Calculated properties

With SevenNet-0 (machine-learned potential), we obtain for CrTiTaC3 (Imm2) a lowest q = 0 optical phonon frequency ν_opt (minus sign if imaginary) of 118.1 cm⁻¹.